Relaxed structures from a DFT study of Al on Si's site next to Al on Si's site in Si2N2O (Cmc21)

They can include metastable forms, forms that only their symmetry keeps from distorting, and reference structures, such as a clean host or a free molecule. Many lattices were held, and may come from another functional. Learned potentials proposed many of the starting structures, and made any amorphous part.

A supercell with the defect (2 Al, 32 N, 16 O and 30 Si atoms, net moment 2 μB), relaxed in r2SCAN:
80
Lattice="8.8847 5.501 0 4.4423 -8.2515 4.8559 4.4423 2.7505 -9.7118" pbc="T T T"
Si 7.296 -0.813 -7.272
Si 5.986 1.925 -7.275
Si 11.787 1.926 -7.325
Si 10.446 4.663 -7.295
O 4.431 1.582 -6.982
O 8.883 4.328 -7.019
N 10.88 0.658 -6.627
N 10.818 6.176 -6.551
N 6.879 0.672 -6.524
N 6.367 3.423 -6.507
N 11.38 3.414 -6.536
N 15.305 3.414 -6.53
Si 6.031 -1.921 -4.863
Al 11.828 -1.933 -4.871
Si 16.214 0.831 -4.858
Al 10.365 0.941 -4.874
Si 11.797 3.585 -4.855
Si 10.471 6.315 -4.875
Si 7.234 0.863 -4.85
Si 5.97 3.587 -4.844
O 13.36 3.987 -4.675
O 8.888 -4.289 -4.631
O 13.435 -1.476 -4.567
O 8.737 1.329 -4.622
N 11.387 -3.505 -4.07
N 6.363 -3.443 -4.112
N 6.959 -0.683 -4.111
N 15.929 -0.695 -4.114
N 6.237 2.056 -4.1
N 11.482 2.113 -4.065
N 10.846 4.815 -4.109
N 10.777 -0.665 -4.028
Si 6.012 -3.579 -2.433
Si 11.745 -3.603 -2.421
Si 7.311 -0.819 -2.441
Si 16.206 -0.834 -2.432
Si 5.984 1.929 -2.413
Si 11.783 1.94 -2.412
Si 10.465 4.667 -2.436
Si 10.452 -0.83 -2.35
O 8.879 -1.17 -2.16
O 8.898 4.332 -2.19
O 4.421 1.611 -2.102
O 13.343 1.59 -2.113
N 6.953 -4.819 -1.701
N 6.37 -2.054 -1.698
N 1.937 0.683 -1.682
N 6.945 0.691 -1.69
N 10.85 0.691 -1.652
N 6.409 3.422 -1.669
N 11.391 3.444 -1.654
N 11.392 -2.082 -1.649
Si 7.304 -4.674 -0.028
Si 2.861 -1.912 0.014
Si 5.991 -1.915 -0.028
Si 11.777 -1.942 0.016
Si 1.568 0.824 0.006
Si 7.326 0.834 -0.02
Si 10.479 0.828 0.015
Si 6.059 3.598 0.009
O 8.852 -4.259 0.243
O 8.9 1.143 0.248
O 13.346 -1.606 0.264
O 4.431 -1.55 0.261
N 6.99 -6.21 0.707
N 6.309 -3.458 0.678
N 6.959 -0.688 0.718
N 6.4 2.061 0.749
N 11.386 -3.45 0.762
N 1.888 -0.706 0.755
N 10.852 -0.688 0.757
N 11.4 2.07 0.764
Si 7.307 -6.34 2.395
Si 5.994 -3.583 2.36
Si 11.768 -3.596 2.429
Si 10.488 -0.839 2.427
O 4.433 -3.834 2.706
O 8.908 -1.141 2.659
N 6.89 -4.827 3.082
N 11.398 -2.083 3.182

A supercell with the defect (2 Al, 32 N, 16 O and 30 Si atoms, net moment 2 μB), relaxed in HSE06:
80
Lattice="8.8847 5.501 0 4.4423 -8.2515 4.8559 4.4423 2.7505 -9.7118" pbc="T T T"
Si 7.285 -0.807 -7.275
Si 5.979 1.927 -7.277
Si 11.815 1.969 -7.345
Si 10.441 4.671 -7.293
O 4.426 1.598 -6.982
O 8.883 4.34 -7.015
N 10.903 0.651 -6.62
N 6.859 0.667 -6.525
N 6.376 3.416 -6.502
N 11.366 3.41 -6.529
N 15.314 3.407 -6.531
N 10.824 6.175 -6.545
Al 11.841 -1.962 -4.876
Si 6.034 -1.924 -4.866
Si 16.217 0.828 -4.855
Si 7.223 0.86 -4.858
Si 10.47 6.316 -4.871
Al 10.368 0.955 -4.83
Si 5.973 3.584 -4.844
Si 11.797 3.59 -4.848
O 8.736 1.308 -4.662
O 13.361 3.975 -4.692
O 8.888 -4.297 -4.635
O 13.436 -1.483 -4.552
N 11.385 -3.513 -4.065
N 6.37 -3.44 -4.11
N 6.949 -0.679 -4.111
N 15.924 -0.692 -4.111
N 6.251 2.06 -4.095
N 11.491 2.119 -4.057
N 10.854 4.821 -4.104
N 10.797 -0.665 -4.023
Si 6.017 -3.577 -2.433
Si 11.744 -3.609 -2.422
Si 7.307 -0.814 -2.444
Si 16.202 -0.831 -2.432
Si 5.979 1.929 -2.413
Si 11.788 1.948 -2.402
Si 10.466 4.675 -2.431
Si 10.456 -0.835 -2.335
O 8.88 -1.151 -2.186
O 8.897 4.336 -2.203
O 4.418 1.606 -2.119
O 13.347 1.607 -2.113
N 6.945 -4.82 -1.7
N 6.381 -2.054 -1.697
N 1.935 0.686 -1.68
N 6.937 0.689 -1.688
N 10.859 0.687 -1.65
N 6.409 3.418 -1.663
N 11.382 -2.091 -1.643
N 11.385 3.444 -1.649
Si 7.306 -4.677 -0.032
Si 2.854 -1.911 0.018
Si 5.987 -1.917 -0.035
Si 11.774 -1.949 0.019
Si 1.569 0.822 0.006
Si 7.318 0.84 -0.024
Si 10.477 0.825 0.017
Si 6.058 3.6 0.014
O 8.853 -4.273 0.233
O 8.895 1.122 0.241
O 4.429 -1.564 0.26
O 13.343 -1.62 0.258
N 6.97 -6.199 0.715
N 6.318 -3.452 0.675
N 6.942 -0.683 0.722
N 11.375 -3.45 0.768
N 1.885 -0.708 0.757
N 10.852 -0.691 0.759
N 6.405 2.065 0.755
N 11.391 2.068 0.764
Si 5.991 -3.632 2.337
Si 7.303 -6.332 2.401
Si 11.767 -3.6 2.432
Si 10.497 -0.845 2.43
O 4.433 -3.787 2.696
O 8.907 -1.151 2.662
N 6.915 -4.81 3.08
N 11.393 -2.09 3.187

A supercell with the defect (2 Al, 32 N, 16 O and 30 Si atoms, net moment 2 μB), relaxed in PBEsol:
80
Lattice="8.8847 5.501 0 4.4423 -8.2515 4.8559 4.4423 2.7505 -9.7118" pbc="T T T"
Si 7.307 -0.822 -7.275
Si 5.987 1.918 -7.277
Si 11.779 1.914 -7.321
Si 10.446 4.657 -7.3
O 4.435 1.544 -6.971
O 8.884 4.291 -7.017
N 10.843 0.669 -6.635
N 10.803 6.18 -6.561
N 6.905 0.675 -6.53
N 6.352 3.427 -6.516
N 11.401 3.423 -6.546
N 15.286 3.418 -6.536
Si 6.032 -1.91 -4.862
Al 11.825 -1.89 -4.872
Si 16.218 0.838 -4.86
Al 10.348 0.919 -4.871
Si 11.805 3.589 -4.863
Si 10.467 6.322 -4.878
Si 7.25 0.877 -4.846
Si 5.963 3.593 -4.844
O 13.363 4.022 -4.651
O 8.889 -4.255 -4.608
O 8.735 1.401 -4.593
O 13.44 -1.454 -4.534
N 11.401 -3.5 -4.084
N 6.989 -0.683 -4.117
N 15.95 -0.698 -4.125
N 6.209 2.05 -4.111
N 11.484 2.111 -4.077
N 15.234 2.057 -4.119
N 10.832 4.812 -4.119
N 10.742 -0.678 -4.043
Si 6.006 -3.584 -2.435
Si 11.75 -3.603 -2.419
Si 7.324 -0.825 -2.437
Si 10.444 -0.836 -2.382
Si 16.212 -0.839 -2.436
Si 5.975 1.92 -2.416
Si 11.783 1.924 -2.417
Si 10.463 4.657 -2.441
O 8.899 4.297 -2.171
O 8.876 -1.202 -2.097
O 4.419 1.563 -2.08
O 13.341 1.55 -2.101
N 6.971 -4.816 -1.709
N 11.403 -2.081 -1.659
N 6.348 -2.05 -1.708
N 1.919 0.683 -1.693
N 6.961 0.696 -1.699
N 10.83 0.689 -1.661
N 6.389 3.425 -1.68
N 11.409 3.441 -1.665
Si 7.309 -4.668 -0.028
Si 2.871 -1.91 0.007
Si 5.987 -1.911 -0.029
Si 11.78 -1.935 0.01
Si 1.559 0.829 -0.006
Si 7.333 0.837 -0.024
Si 10.471 0.831 0.008
Si 6.054 3.602 0.006
O 8.852 -4.22 0.258
O 13.346 -1.574 0.283
O 4.432 -1.518 0.281
O 8.9 1.174 0.276
N 7.009 -6.214 0.699
N 6.293 -3.461 0.67
N 1.884 -0.702 0.746
N 6.971 -0.69 0.71
N 6.391 2.06 0.739
N 11.401 -3.453 0.752
N 10.84 -0.688 0.751
N 11.41 2.069 0.756
Si 7.312 -6.34 2.396
Si 5.997 -3.585 2.365
Si 11.773 -3.601 2.426
Si 10.478 -0.844 2.426
O 4.435 -3.889 2.714
O 8.903 -1.176 2.675
N 6.924 -4.82 3.071
N 11.414 -2.08 3.174

A supercell with the defect (2 Al, 32 N, 16 O and 30 Si atoms, net moment 2 μB), relaxed in RPBE:
80
Lattice="8.8847 5.501 0 4.4423 -8.2515 4.8559 4.4423 2.7505 -9.7118" pbc="T T T"
Si 7.313 -0.83 -7.276
Si 5.979 1.906 -7.278
Si 11.789 1.906 -7.322
Si 10.439 4.649 -7.3
O 4.434 1.486 -6.957
O 8.883 4.24 -6.998
N 10.822 0.67 -6.641
N 11.425 3.426 -6.554
N 10.775 6.186 -6.57
N 6.937 0.681 -6.54
N 6.322 3.43 -6.525
N 15.257 3.423 -6.546
Si 6.026 -1.9 -4.863
Al 11.837 -1.885 -4.87
Si 16.226 0.848 -4.861
Al 10.34 0.937 -4.869
Si 11.812 3.598 -4.861
Si 10.46 6.331 -4.879
Si 7.258 0.888 -4.847
Si 5.957 3.6 -4.844
O 8.89 -4.201 -4.589
O 8.733 1.453 -4.579
O 13.363 4.072 -4.631
O 13.441 -1.391 -4.522
N 11.43 -3.507 -4.093
N 7.017 -0.686 -4.128
N 10.718 -0.683 -4.051
N 15.978 -0.702 -4.134
N 6.184 2.045 -4.119
N 11.513 2.104 -4.086
N 15.21 2.054 -4.128
N 10.806 4.807 -4.128
Si 6.001 -3.594 -2.437
Si 11.754 -3.616 -2.42
Si 7.327 -0.833 -2.439
Si 10.436 -0.847 -2.377
Si 16.22 -0.848 -2.438
Si 5.968 1.912 -2.418
Si 11.793 1.916 -2.419
Si 10.456 4.648 -2.441
O 8.898 4.24 -2.154
O 8.874 -1.254 -2.088
O 4.419 1.51 -2.066
O 13.343 1.496 -2.087
N 7.001 -4.81 -1.719
N 11.429 -2.077 -1.67
N 6.32 -2.044 -1.718
N 1.89 0.688 -1.702
N 6.987 0.702 -1.708
N 10.804 0.695 -1.673
N 6.359 3.432 -1.689
N 11.439 3.447 -1.674
Si 7.317 -4.659 -0.029
Si 2.876 -1.899 0.007
Si 5.98 -1.901 -0.03
Si 11.785 -1.926 0.009
Si 1.553 0.839 -0.005
Si 7.337 0.849 -0.024
Si 10.465 0.842 0.006
Si 6.044 3.617 0.005
O 8.852 -4.174 0.279
O 4.432 -1.47 0.302
O 13.345 -1.522 0.299
O 8.898 1.228 0.292
N 7.032 -6.217 0.691
N 6.27 -3.465 0.661
N 11.427 -3.458 0.743
N 1.855 -0.708 0.737
N 6.995 -0.693 0.702
N 10.812 -0.693 0.741
N 6.36 2.058 0.73
N 11.437 2.065 0.746
Si 7.319 -6.351 2.394
Si 5.99 -3.598 2.361
Si 11.779 -3.61 2.425
Si 10.473 -0.853 2.424
O 4.436 -3.943 2.732
O 8.904 -1.233 2.691
N 6.95 -4.817 3.064
N 11.444 -2.074 3.164
